1. Sn7Si in P-43m, Sb substituting for Si, 1 in 4: DFT-PBEsol density of states within about 0.4 eV of the Fermi energy 0.136 states/eV per atom
2. MnFe in Pm-3m, zinc replacing manganese (Zn_Mn), 6.25% Zn: DFT-PBE (remark: doubtful: the average over energy may be far from the value at the Fermi level itself, and can even change the other way) density of states within about 0.4 eV of the Fermi energy 1.327 states/eV per atom
3. CoCuAl4 in P4/mmm: DFT (LDA) density of states within about 0.4 eV of the Fermi energy 0.463 states/eV per atom
4. MoNi in P4/mmm, tungsten replacing molybdenum (W_Mo), under +1.6% of biaxial strain in the (001) plane, 25% W: WC density of states within about 0.4 eV of the Fermi energy 0.995 states/eV per atom
5. TaMoSe4, neutral selenium monovacancy (V_Se) (next to 2 Mo and 1 Ta) in a sheet, 36-atom cell: DFT-r2SCAN (remark: doubtful) density of states within about 0.4 eV of the Fermi energy 0.402 states/eV per atom
6. C49 HfGe2: TPSS density of states within about 0.4 eV of the Fermi energy 0.284 states/eV per atom
7. Ti2Cd in I4/mmm, neutral titanium monovacancy (V_Ti), 27-atom cell: AM05 density of states within about 0.4 eV of the Fermi energy 0.916 states/eV per atom
8. GdErV2O8 in I-4m2: DFT-PBE density of states within about 0.4 eV of the Fermi energy 0.376 states/eV per atom, spin polarization near EF -99.92 %, maximum atom-resolved spin moment 6.822 Bohr magnetons, E_mix (ref. ErVO4 and GdVO4, both I41/amd) 2.255 meV atom⁻¹
9. Co3Ni3Sb2 in P4mm: DFT-PBEsol density of states within about 0.4 eV of the Fermi energy 0.886 states/eV per atom, maximum atom-resolved spin moment 0.547 Bohr magnetons
10. Ge3C2S2 in P3, antimony replacing sulfur (Sb_S) (3-fold site), 1 in 8: DFT-PBEsol density of states within about 0.4 eV of the Fermi energy 0.106 states/eV per atom
11. CaCu5 in P6/mmm, tantalum replacing calcium (Ta_Ca), 16.7% Ta: DFT-r2SCAN density of states within about 0.4 eV of the Fermi energy 0.434 states/eV per atom
12. Au in Im-3m: DFT-PBE density of states within about 0.4 eV of the Fermi energy 0.287 states/eV per atom
13. TiZr5N6 in P-6m2: optB88-vdW density of states within about 0.4 eV of the Fermi energy 0.306 states/eV per atom
14. TaSiAs in P4/nmm, neutral interstitial hydrogen (H_i), 24-atom cell: DFT-PBE density of states within about 0.4 eV of the Fermi energy 0.259 states/eV per atom
15. Sn3Si5 in R3m, under +1.6% of biaxial strain in the (0001) plane: revPBE density of states within about 0.4 eV of the Fermi energy 0.058 states/eV per atom
16. Hf2Pd in I4/mmm, zirconium replacing hafnium (Zr_Hf), 25% Zr: MS2 density of states within about 0.4 eV of the Fermi energy 0.665 states/eV per atom